CaZrV2O7 (C2) by r²SCAN+U → field gradient Vzz (Ca) 3.16 ×10²¹ V/m², field gradient's asymmetry (Ca) 0.65, quadrupole coupling size (Ca) 3.12 MHz, highest NQR line (Ca) 0.639 MHz, field gradient Vzz (Zr) -6.74 ×10²¹ V/m², field gradient's asymmetry (Zr) 0.58
Ag₃SI (R3, no. 146) by r2SCAN → field gradient Vzz (I) -1.78 ×10²¹ V/m², field gradient's asymmetry (I) 0.00, quadrupole coupling size (I) 29.6 MHz, highest NQR line (I) 8.87 MHz
Ti2NbB6 (P6/mmm) by r2SCAN → field gradient Vzz (Ti) 1.74 ×10²¹ V/m², field gradient's asymmetry (Ti) 0.00, quadrupole coupling size (Ti) 10.4 MHz, highest NQR line (Ti) 2.22 MHz, field gradient Vzz (Nb) 5.07 ×10²¹ V/m², field gradient's asymmetry (Nb) 0.00
Ba₃Rh₄Si₁₆ (I4/mmm, no. 139) by r2SCAN → field gradient Vzz (Rh) 4.09 ×10²¹ V/m², field gradient's asymmetry (Rh) 0.62
Ca₃Pd₃TlPb₂ (Amm2, no. 38) by r2SCAN → field gradient Vzz (Tl) -6.81 ×10²¹ V/m², field gradient's asymmetry (Tl) 0.42, field gradient Vzz (Pb) -17.9 ×10²¹ V/m², field gradient's asymmetry (Pb) 0.33
Ba2PtO4 (I4/mmm) by r2SCAN → field gradient Vzz (Ba) -1.85 ×10²¹ V/m², field gradient's asymmetry (Ba) 0.00, quadrupole coupling size (Ba) 10.6 MHz, highest NQR line (Ba) 5.28 MHz
Hf₂Ni₅Cu₂ (C2/m, no. 12) by r2SCAN → field gradient Vzz (Hf) 8.93 ×10²¹ V/m², field gradient's asymmetry (Hf) 0.90, quadrupole coupling size (Hf) 728 MHz, highest NQR line (Hf) 142 MHz, field gradient Vzz (Cu) 4.07 ×10²¹ V/m², field gradient's asymmetry (Cu) 0.83
V3MnRu2 (P4/mmm) by r2SCAN → field gradient Vzz (Mn) 0.08 ×10²¹ V/m², field gradient's asymmetry (Mn) 0.00, quadrupole coupling size (Mn) 0.640 MHz, highest NQR line (Mn) 0.192 MHz, field gradient Vzz (Ru) 0.36 ×10²¹ V/m², field gradient's asymmetry (Ru) 0.00